Simulation summary

| Crystal | Symmetry | Functional | E_mix (ref. AlN and BN, both P63mc) [meV per atom] |
|---|---|---|---|
| Al1 B3 N4 | P63mc, hexagonal | r2SCAN meta-GGA | 224.7 |
| Al2 B1 N3 | Cmc21, orthorhombic | MACE-MPA-0+D3(BJ) (machine-learned potential) | 179.6 |